DFT results

We ran r²SCAN on TbCo2Si2(001) (I4/mmm, No. 139) (terminated by a half-occupied layer of Tb, with Si beneath) and found that its isotropic part of the surface stress tensor (positive for tension) is 1.0 N/m.
We ran r2SCAN+rVV10 on a (1 0 $\bar{1}$) slab of CaSb$_{2}$ (calcium antimonide) (P2$_{1}$/m, No. 11) (terminated by Ca over Sb) and found that its isotropic part of the surface stress tensor (positive for tension) is 0.9 N/m.
We ran r²SCAN on CsCl-type CoSc(1 0 0) surface (terminated by half a plane of Co over Sc) and found that its isotropic part of the surface stress tensor (positive for tension) is 0.0 N/m.
When a (0 1 $\bar{1}$) slab of PdAuF$_{5}$ (palladium gold fluoride) (P$\bar{1}$, No. 2) (terminated by F over F and PdAuF) is calculated with r²SCAN, the isotropic part of the surface stress tensor (positive for tension) is 0.5 N/m.
We ran r²SCAN on a (0 1 0) slab of CaPdAl intermetallic (Pbcm, No. 57) (terminated by half a plane of Al over Ca) and found that its isotropic part of the surface stress tensor (positive for tension) is 0.6 N/m.
We ran r²SCAN on monoclinic Pt$_{3}$Si(0 0 1) surface (terminated by half a plane of Pt over Pt) and found that its isotropic part of the surface stress tensor (positive for tension) is 2.0 N/m.
We ran r²SCAN on a (1 1 0) slab of CaCu$_{2}$GaF$_{8}$ (calcium copper gallium fluoride) (C2/m, No. 12) (terminated by Cu over F) and found that its isotropic part of the surface stress tensor (positive for tension) is -0.2 N/m.
We ran r²SCAN on Hf$_{5}$NSi$_{3}$(0001) surface (P6$_{3}$/mcm, No. 193) (terminated by half a plane of Hf$_{2}$N over Hf$_{3}$Si$_{3}$) and found that its isotropic part of the surface stress tensor (positive for tension) is 1.1 N/m.
When a (10$\bar{1}$4) slab of SrZrAs$_{2}$ (strontium zirconium arsenide) (R$\bar{3}$m, No. 166) (terminated by As over SrZr) is calculated with r2SCAN+rVV10, the isotropic part of the surface stress tensor (positive for tension) is 1.0 N/m.
When the (11-20) surface of Zn4SeS3 (R3m) (ending in Zn4SeS3 over Zn4SeS3) is calculated with r²SCAN, the isotropic part of the surface stress tensor (positive for tension) is 0.3 N/m.
We ran r²SCAN on a (1 0 1) slab of Ir$_{2}$Si (iridium silicide) (Pnma, No. 62) (terminated by Si over Ir) and found that its isotropic part of the surface stress tensor (positive for tension) is 3.7 N/m.
We ran r²SCAN on the (001) surface of CaPdF4 (I4/mcm) (ending in half a plane of Pd over 2 F) and found that its isotropic part of the surface stress tensor (positive for tension) is -1.0 N/m.
When the (101) surface of Zn2SnSe4 (I-42m) (ending in Se over Zn) is calculated with r2SCAN+rVV10, the isotropic part of the surface stress tensor (positive for tension) is -0.1 N/m.
When a (0 0 1) slab of La$_{3}$FeO$_{7}$ (lanthanum iron oxide) (Cmcm, No. 63) (terminated by half a plane of LaFe over 2 O) is calculated with r²SCAN, the isotropic part of the surface stress tensor (positive for tension) is -1.2 N/m.
When Mn$_{2}$Nb Laves phase(10$\bar{1}$0) surface (terminated by Mn over 2 Nb) is calculated with r²SCAN, the isotropic part of the surface stress tensor (positive for tension) is -0.1 N/m.
We ran r²SCAN on the (100) surface of Ba2BiZrO6 (P-1) (ending in half a plane of Bi over O) and found that its isotropic part of the surface stress tensor (positive for tension) is 1.1 N/m.